Calculated properties

compound  symmetry  case  functional  result
trigonal Hf5S8Se2  P3m1  neutral S-site vacancy (site 2 of 8), supercell size: 45 atoms  r²SCAN+D3(BJ)  average outward relaxation of the first-neighbor shell around the defect 0.335 Å; maximum atomic displacement in the host lattice 0.353 Å
hexagonal Ti2InN (titanium indium nitride)  P6_3/mmc  (10-10) surface, 5.3 Å thick layer  r2SCAN  surface energy 2.09 J/m^2
tetragonal intermetallic HfTaNb  I4mm  (100) surface, 8.4 Å thick layer  WC  DOS near EF (about ±0.2 eV) 1.230 states/eV per atom
Mg2Ga  P31c  Cd substituting for Ga (site 1 of 2), 1 in 18  HSE06  substitution energy 0.45 eV
trigonal intermetallic CoAuIn  P3m1  -  HSE06  DOS near EF (about ±0.2 eV) 0.243 states/eV per atom; spin polarization near the Fermi level -17.99 %; maximum local spin moment 1.948 Bohr magnetons
tetragonal Hf2ZrPd4As4 (hafnium zirconium palladium arsenide)  I-42m  -  PBEsol  highest zone-center phonon frequency of the computed cell 232.9 cm^-1
monoclinic Hg3Se2Te  Cc  -  Stillinger-Weber (force field)  lowest optical phonon frequency at Γ (imaginary shown as negative) 42.14 cm^-1
Sc5CuSe6S2  R3m  -  HSE06  hole effective mass (harmonic mean over directions) 0.681 m0; energy relative to the composition-weighted average of Sc5CuS8 and Sc5CuSe8 in their F-43m forms 3.998 meV per atom
rhombohedral CdHg3ZnTe5 (cadmium mercury zinc telluride)  R3m  -  r²SCAN+D3(BJ)  theoretical bandgap 0.00 eV
orthorhombic BaUSi2O8  Cmcm  Sb at the Si position, substituted fraction x = 1/4  MACE-MPA-0 (machine-learned potential)  substitution energy 5.88 eV
BaAu4As2 (barium gold arsenide)  -  film, in (100) orientation,, about 12 Å thick, orientation given in the ordered crystal's axes, with copper in place of the outermost gold  r2SCAN  DOS near EF (about ±0.2 eV) 0.344 states/eV per atom
orthorhombic TiVO4 (titanium vanadium oxide)  C222_1  -  SevenNet-0 (machine-learned potential)  volume 11.6 Å^3/atom
monoclinic TiC2O6  P2_1/c  B at the C position, 25% B-doped  PBEsol  total spin magnetic moment of the cell 1 Bohr magnetons; maximum local spin moment 0.194 Bohr magnetons
tetragonal intermetallic ZrTi4Co  P4/mmm  (110) surface, 4.2 Å thick layer  PBEsol+DMFT  largest lasting magnetic moment of any d shell in the paramagnetic regime 0.176 Bohr magnetons; largest instantaneous d-shell magnetic moment 1.685 Bohr magnetons; mass enhancement m*/m 1.200
tetragonal intermetallic ScTi2Ga4  I4/mmm  (101) surface, 12.5 Å thick layer  LDA  DOS near EF (about ±0.2 eV) 0.957 states/eV per atom
monoclinic LaIn2BiSe4 (lanthanum indium bismuth selenide)  P2/m  S at the Se position (next to 2 Bi, 3 In and 1 La), substituted fraction x = 1/16  r2SCAN  substitution energy -0.09 eV